Relaxed structures from a DFT study of one impact of a neutral 5 eV Cl atom on bare TiN(100); incident along the normal, aimed at a point 0.1 Å from the highest Ti atom, on a line that passes 0.10 Å from Ti 0.2 Å below the top and 0.10 Å from N 2.2 Å below the top

They can include metastable forms, forms that only their symmetry keeps from distorting, and reference structures, such as a clean host or a free molecule. Many lattices were held, and may come from another functional. Learned potentials proposed many of the starting structures, and made any amorphous part.

A slab after an impact (1 Cl, 100 N and 100 Ti atoms), relaxed in r2SCAN with the first 40 atoms held:
201
Lattice="12.673 4.2243 0 -4.2243 12.673 0 0 0 22.5" pbc="T T F"
N 0 0 2
Ti 0 2.112 2
N 2.112 2.112 2
Ti 4.224 2.112 2
N 6.337 2.112 2
N 0 4.224 2
Ti 2.112 4.224 2
N 4.224 4.224 2
Ti 6.337 4.224 2
N 8.449 4.224 2
Ti 10.561 4.224 2
N -2.112 6.337 2
Ti 0 6.336 2
N 2.112 6.337 2
Ti 4.224 6.336 2
N 6.337 6.337 2
Ti 8.449 6.336 2
N 10.561 6.337 2
Ti -2.112 8.449 2
N 0 8.449 2
Ti 2.112 8.449 2
N 4.224 8.449 2
Ti 6.337 8.449 2
N 8.449 8.449 2
Ti 10.561 8.449 2
N -2.112 10.561 2
Ti 0 10.561 2
N 2.112 10.561 2
Ti 4.224 10.561 2
N 6.336 10.561 2
Ti 8.449 10.561 2
Ti -2.112 12.673 2
N 0 12.673 2
Ti 2.112 12.673 2
N 4.224 12.673 2
Ti 6.336 12.673 2
N 8.449 12.673 2
Ti 4.224 14.785 2
N 6.336 14.785 2
Ti 8.449 14.785 2
N 0 2.112 4.03
N 4.224 2.112 4.031
N 2.113 4.224 4.03
N 6.337 4.224 4.028
N 10.561 4.225 4.02
N 0.001 6.336 4.029
N 4.225 6.337 4.029
N 8.449 6.336 4.029
N -2.112 8.448 4.03
N 2.112 8.449 4.03
N 6.336 8.449 4.03
N 10.561 8.448 4.029
N 0 10.56 4.029
N 4.224 10.561 4.03
N 8.449 10.561 4.031
N -2.113 12.673 4.029
N 2.112 12.673 4.03
N 6.336 12.673 4.028
N 4.225 14.785 4.029
N 8.449 14.786 4.029
Ti 0 0 4.077
Ti 2.112 2.112 4.072
Ti 6.337 2.112 4.072
Ti 0 4.224 4.073
Ti 4.225 4.223 4.072
Ti 8.449 4.224 4.078
Ti 2.112 6.336 4.072
Ti 6.337 6.337 4.073
Ti 10.562 6.337 4.077
Ti 0 8.449 4.072
Ti 4.225 8.448 4.072
Ti 8.449 8.448 4.071
Ti -2.113 10.561 4.073
Ti 2.113 10.561 4.072
Ti 6.338 10.562 4.072
Ti 10.56 10.56 4.072
Ti -0.001 12.675 4.072
Ti 4.225 12.674 4.072
Ti 8.448 12.673 4.072
Ti 6.336 14.785 4.078
Ti 0.001 2.113 6.188
N 2.112 2.112 6.167
Ti 4.224 2.113 6.183
N 6.337 2.113 6.167
N 0 4.223 6.166
Ti 2.115 4.223 6.188
N 4.225 4.225 6.166
Ti 6.337 4.223 6.188
N 8.451 4.224 6.169
Ti 10.56 4.226 6.161
N 12.671 4.224 6.168
N -2.112 6.336 6.167
Ti -0.002 6.336 6.185
N 2.113 6.337 6.167
Ti 4.226 6.334 6.185
N 6.337 6.337 6.166
Ti 8.447 6.337 6.189
N 10.561 6.334 6.167
Ti -2.113 8.445 6.188
N 0 8.448 6.166
Ti 2.112 8.449 6.184
N 4.224 8.449 6.166
N 8.449 8.448 6.167
Ti 10.558 8.449 6.188
Ti 6.337 8.452 6.188
N -2.113 10.561 6.166
Ti -0.002 10.561 6.184
N 2.111 10.561 6.166
Ti 4.225 10.563 6.184
N 6.336 10.561 6.166
Ti 8.449 10.561 6.183
Ti -2.11 12.674 6.187
N -0.001 12.673 6.166
Ti 2.108 12.673 6.189
N 4.224 12.674 6.166
Ti 6.338 12.672 6.188
N 8.448 12.674 6.167
Ti 4.224 14.785 6.19
N 6.337 14.788 6.168
Ti 8.449 14.784 6.189
N -0.002 2.111 8.291
Ti 2.11 2.113 8.272
N 4.224 2.112 8.283
Ti 0.001 4.226 8.272
N 2.11 4.222 8.285
Ti 4.22 4.23 8.272
N 6.342 4.223 8.285
Ti 8.476 4.226 8.274
N 10.561 4.225 8.322
Ti 12.645 4.224 8.276
Ti -2.107 6.34 8.273
N 0.001 6.336 8.284
Ti 2.112 6.331 8.271
N 4.224 6.337 8.283
Ti 6.334 6.337 8.272
N 8.45 6.335 8.291
Ti 10.564 6.309 8.275
Ti -0.006 8.448 8.272
N 2.112 8.449 8.283
Ti 4.23 8.448 8.271
N 6.338 8.447 8.285
Ti 8.446 8.447 8.272
N 10.56 8.443 8.285
N -2.115 8.45 8.285
Ti -2.112 10.56 8.272
N 0 10.559 8.283
Ti 2.113 10.567 8.272
N 4.223 10.561 8.283
Ti 6.33 10.556 8.272
N 8.448 10.561 8.283
N -2.117 12.674 8.285
Ti 0.004 12.667 8.272
N 2.114 12.675 8.285
Ti 4.224 12.673 8.271
N 6.337 12.679 8.285
Ti 8.449 12.674 8.271
Ti 2.115 14.784 8.271
N 4.226 14.787 8.291
Ti 6.336 14.813 8.275
N 8.447 14.787 8.292
Ti -0.008 2.108 10.282
Ti 4.224 2.115 10.269
Ti 2.112 4.223 10.273
Ti 6.328 4.222 10.268
Ti 0.001 6.338 10.273
Ti 4.224 6.335 10.272
Ti 8.451 6.329 10.281
Ti -2.115 8.448 10.273
Ti 6.337 8.449 10.273
Ti 2.114 8.45 10.268
Ti 10.557 8.454 10.269
Ti -0.001 10.557 10.272
Ti 4.222 10.563 10.271
Ti 8.449 10.56 10.269
Ti -2.101 12.673 10.268
Ti 2.109 12.675 10.273
Ti 6.338 12.663 10.268
Ti 4.235 14.785 10.282
Ti 8.444 14.795 10.282
N 2.114 2.111 10.443
N 6.335 2.114 10.444
N -0.001 4.225 10.445
N 8.431 4.227 10.407
N -2.113 6.336 10.449
N 2.112 6.339 10.448
N 6.335 6.336 10.445
N 10.563 6.351 10.413
N 0.001 8.449 10.449
N 4.221 8.448 10.447
N 8.449 8.449 10.444
N -2.112 10.562 10.446
N 2.113 10.558 10.449
N 6.336 10.562 10.45
N -4.21 12.672 10.412
N -0.001 12.673 10.449
N 4.225 12.674 10.446
N 8.448 12.671 10.443
N 6.335 14.768 10.409
N 4.224 4.224 10.451
Ti 10.558 4.232 10.515
Cl 10.575 4.219 12.896
